compound; system; method; result
transition state of the gas-phase abstraction Ru(C2H5)Cp(CO)2 + CH3 → Ru(C2H4)Cp(CO)2 + CH4; on the doublet surface; ωB97X-D3(BJ); "C-H distance (breaking bond) 1.29 Å; C-H Mayer bond order (breaking bond) 0.58; C-H distance (forming bond) 1.42 Å; C-H Mayer bond order (forming bond) 0.48"
reactant complex of the gas-phase abstraction Ta((CH3)3CN)(N(CH3)2)3 + H → Ta(CH3C(CH2)(CH3)N)(N(CH3)2)3 + H2; doublet spin state; ωB97X-D3(BJ); "C-H distance (bond that the reaction breaks) 1.10 Å; C-H Mayer bond order (bond that the reaction breaks) 0.97; H-H distance (bond that the reaction forms) 4.33 Å; H-H Mayer bond order (bond that the reaction forms) 0.00"
transition state of the gas-phase abstraction Ru(cymene)(tmm) + H → Ru(cyclo[C(CH(CH3)2)CHCHC(CH2)CHCH])(tmm) + H2; "doublet path; cymene: p-cymene, tmm: trimethylenemethane"; ωB97X-D3(BJ); "C-H distance (breaking bond) 1.31 Å; C-H Mayer bond order (breaking bond) 0.53; H-H distance (forming bond) 0.98 Å; H-H Mayer bond order (forming bond) 0.46"
transition state of the gas-phase abstraction Ru(CH2CHCHCH2)(PhEt) + H → Ru(cyclo[C(CH2CH2)CHCHCHCHCH])(CH2CHCHCH2) + H2; "doublet path; PhEt: ethylbenzene"; ωB97X-D3(BJ); "C-H distance (breaking bond) 1.39 Å; C-H Mayer bond order (breaking bond) 0.44; H-H distance (forming bond) 0.93 Å; H-H Mayer bond order (forming bond) 0.55"